{"formula": "(2×1)-reconstructed Si(100) carrying one H on every dimer atom", "case": "etch step (*Si)2(*SiH)SiH + H2(g) → (*Si)(*SiH)SiH2 + *SiH (H2 breaking the Si-Si back bond), surface unit cell of 1.18 nm²", "xc": "transition-state theory on rev-vdW-DF2//r²SCAN+rVV10", "remark": "r2SCAN+rVV10 missed its lab check on barriers", "log10 of the rate in s⁻¹ at which a free site reacts over the barrier with the gas at 1 Torr, 25 °C": -37.2, "log10 of the rate in s⁻¹ at which a free site reacts over the barrier with the gas at 1 Torr, 250 °C": -19.5, "log10 of the rate in s⁻¹ at which a free site reacts over the barrier with the gas at 1 Torr, 600 °C": -10.1}
{"formula": "α-cristobalite SiO2(101) terminated by 4.9 non-geminal single silanol groups per nm²", "case": "reaction O-MoCl4* + Si2H6 → O-MoHCl3* + SiH2(SiH3)Cl (ligand swap with a co-reactant; following O-H* + MoCl5 → O-MoCl4* + HCl; the grafted Mo is bonded to one O of the surface), surface cell area 1.63 nm²", "xc": "transition-state theory on HSE06-D3(BJ)//r²SCAN+rVV10", "remark": "not checked against measurements", "decadic logarithm of the rate per available site in 1/s, from the gas phase over the barrier, at 1 Torr and 100 °C": -3.0, "decadic logarithm of the rate per available site in 1/s, from the gas phase over the barrier, at 1 Torr and 200 °C": -2.1, "decadic logarithm of the rate per available site in 1/s, from the gas phase over the barrier, at 1 Torr and 300 °C": -1.5, "decadic logarithm of the rate per available site in 1/s, from the gas phase over the barrier, at 1 Torr and 400 °C": -1.0, "lg(k/s⁻¹), adsorbed state → TS, at 100 °C": 2.2, "lg(k/s⁻¹), adsorbed state → TS, at 200 °C": 4.1}